First-principles data

Compound  Symmetry  Functional  Refractive index at 589 nm (along a)  Refractive index at 589 nm (along b)  Refractive index at 589 nm (along c)
Bi2 Ca1 Se4  Cmcm  r2SCAN shifted to the HSE06 gap with spin–orbit coupling  4.37  4.49  4.26